Computed values

| Formula | Symmetry | Case | Method | Remark | Result |
|---|---|---|---|---|---|
| MoO8ReV | P3m1 | - | vdW-DF2 | - | net moment 0.18 μB per atom |
| L12 Fe3Ni | Pm-3m | - | LDA | - | density of states within about 0.4 eV of the Fermi level 1.379 states/eV per atom; spin polarisation near the Fermi level -11.83 %; largest spin moment on one atom 2.351 μB |
| zirconium monosulfide | - | (100)-oriented film, ≈9 Å thick, S → Se substitution at the outermost S sites | PBEsol | - | density of states within about 0.2 eV of the Fermi level 0.727 states/eV per atom |
| ordered Ge0.25Si0.75 | Pmmn | - | r²SCAN | - | calculated band gap 0.74 eV |
| Si2TaZr3(110) slab | Fmm2 | thickness t = 4.5 Å | r²SCAN | - | mean distance to the nearest neighbour 2.694 Å; distance between the film's outermost nuclei 3.040 Å; shortest distance between two atoms 2.658 Å |
| IrKS2(11-20) slab | P-3m1 | thickness t = 14.7 Å | PBEsol | - | electron affinity 2.93 eV |
| Hf3O2Zn2Zr3 | Cm | - | MACE-MPA-0 (machine-learned potential) | - | transverse speed of sound in a polycrystal 2.599 km/s; elastic Debye temperature 338.8 K |
| Cu2Mn2N | P4/mmm | - | optB86b-vdW | - | net moment 1.35 μB per atom |
| Cu2GeTe4Zn | I-42m | titanium-for-zinc substitution, 1 of 4 replaced | r²SCAN | - | lattice constant a 6.061 Å; lattice constant c 11.99 Å; mean distance from the doped site to its 4 nearest neighbours 2.659 Å; change in volume per atom 1.144 % |
| CuMg4Se5 | Immm | - | PBEsol | - | density of states within about 0.4 eV of the Fermi level 0.333 states/eV per atom |
| Fe2Pd8Sb(100) slab | C2/m | thickness t = 13.3 Å | HSE03 | - | work function 4.27 eV |
| FeRhTaZn(110) slab | F-43m | thickness t = 10.6 Å | vdW-DF | - | net moment 0.15 μB per atom |
| chalcopyrite cadmium tin phosphide | I-42d | gold-for-tin substitution, 1 of 8 replaced | r²SCAN | - | lattice constant a 5.922 Å; lattice constant c 11.50 Å; mean distance from the doped site to its 4 nearest neighbours 2.407 Å; change in volume per atom -1.272 % |
| BiSe4Tl5 | C2/m | - | SevenNet-0 (machine-learned potential) | - | energy of formation -0.42 eV per atom |
| VMoN2 | P-6m2 | (11-20) surface, 7.0 Å film | HSE12s | doubtful: it includes the strain energy of another functional's geometry | surface energy 2.80 J/m² |
| AuMg4PdPt2 | R-3m | - | HSE06 | - | density of states within about 0.4 eV of the Fermi level 0.272 states/eV per atom |
| Br2Cl2I2Rb2Te | C2/m | - | LDA | - | elastic Debye temperature 151.7 K |
| Cu2RuY8 | C2/m | - | r2SCAN+D3(BJ)-ATM | - | energy of formation -0.19 eV per atom |
| BaSrLa2Ti4O12 | I4/mmm | - | PBEsol | - | energy of formation -3.35 eV per atom |
| As5Ga5In2P2 | Cm | neutral gallium vacancy (site 5 of 5), 42-atom simulation cell, with respect to the elemental phases | PBEsol+D3 | doubtful: it includes the strain energy of another functional's geometry | defect formation energy 3.37 eV |
| Al2IrSc(001) slab | Cmcm | thickness t = 3.5 Å | r2SCAN+SOC | - | surface energy 1.84 J/m² |
| Ta2W3(001) slab | P4/mmm | thickness t = 8.0 Å | HSE06 | - | work function 4.06 eV |
| Pd7Ti3 | C2/m | - | PET-OMAD-S (machine-learned potential) | - | energy of formation -0.67 eV per atom |
| Ca2GaSi(010) slab | Amm2 | thickness t = 13.2 Å | PBEsol | - | work function 3.34 eV |
| SrMgZnGa2 | I-4m2 | (100) surface, 4.4 Å film | vdW-DF3-opt1 | doubtful | density of states within about 0.2 eV of the Fermi level 0.504 states/eV per atom |
| RbMgCl3 | Pm-3m | neutral Cl vacancy, 40-atom cell, from the pure elements | PET-OMat-S (machine-learned potential) | - | defect formation energy 3.56 eV |
| SrAl2H2 | P-3m1 | - | r²SCAN | doubtful: it includes the strain energy of another functional's geometry | energy of formation -0.36 eV per atom |
| Ir3Ni(110) slab | P4/mmm | thickness t = 5.7 Å | vdW-DF-cx | - | work function 5.24 eV |
| AsBa3Be3H3P2 | R3 | - | revTPSS | - | volume 17.5 Å³ per atom |
| Co5Cu3Al2 | Pm | - | PET-OMat-S (machine-learned potential) | - | energy of formation 0.05 eV per atom |
| Ag2V3S6Te | P-62m | (10-10) surface, 9.4 Å film | PBEsol+DMFT | - | calculated band gap 0.00 eV |
| MgS3Y2 | - | (100)-oriented film, ~8 Å thick ({110} of the parent cubic lattice) | LDA | - | work function 3.22 eV |